Calculations on KY2CuS4 in Cmcm with r2SCAN shifted to the HSE06 gap yield a computed onset above band gap of 0.39 eV, an onset of direct absorption at 10 per μm of 3.72 eV, a direct absorption at 589 nm of 0.00 per μm and an efficiency of an ideal solar cell 0.5 μm thick by direct absorption of 9.6 %.

Calculations on Sn₂VBr₆ in P2₁/c with r2SCAN+U+rVV10 shifted to the HSE06 gap yield a computed onset above band gap of 0.25 eV, an onset of direct absorption at 10 per μm of 3.82 eV, a direct absorption at 589 nm of 0.00 per μm and an efficiency of an ideal solar cell 0.5 μm thick by direct absorption of 7.0 %.

Calculations on Ba4SnP4 in P42/nmc with r2SCAN+rVV10 shifted to the HSE06 gap yield a computed onset above band gap of 0.37 eV, an onset of direct absorption at 10 per μm of 1.95 eV, a direct absorption at 589 nm of 11 per μm and an efficiency of an ideal solar cell 0.5 μm thick by direct absorption of 22.6 %.

Calculations on BaDyFe₄O₇ in P2₁ with r2SCAN+U shifted to the HSE06 gap (remark: 4f levels left out) yield a computed onset above band gap of 0.02 eV, an onset of direct absorption at 10 per μm of 3.67 eV, a direct absorption at 589 nm of 0.00 per μm and an efficiency of an ideal solar cell 0.5 μm thick by direct absorption of 13.9 %.

With r2SCAN shifted to the HSE06 gap, we obtain for MgPuO4 in P21/c a computed onset above band gap of 0.13 eV, an onset of direct absorption at 10 per μm of 2.63 eV, a direct absorption at 589 nm of 0.00 per μm and an efficiency of an ideal solar cell 0.5 μm thick by direct absorption of 15.3 %.

With r2SCAN+rVV10 shifted to the HSE06 gap, we obtain for CsRbSiTeSe₂ in C2/m a computed onset above band gap of 0.48 eV, an onset of direct absorption at 10 per μm of 3.80 eV, a direct absorption at 589 nm of 0.00 per μm and an efficiency of an ideal solar cell 0.5 μm thick by direct absorption of 3.8 %.

Calculations on LiCePo2 in R-3m with r2SCAN+rVV10 shifted to the HSE06 gap yield a computed onset above band gap of 0.62 eV, an onset of direct absorption at 10 per μm of 2.33 eV, a direct absorption at 589 nm of 2.8 per μm and an efficiency of an ideal solar cell 0.5 μm thick by direct absorption of 20.2 %.

With r2SCAN+rVV10 shifted to the HSE06 gap, we obtain for ordered Cd₀.₅Zn₀.₅Te in I4̄2d a computed onset above band gap of 0.05 eV, an onset of direct absorption at 10 per μm of 3.04 eV, a direct absorption at 589 nm of 2.7 per μm and an efficiency of an ideal solar cell 0.5 μm thick by direct absorption of 23.3 %.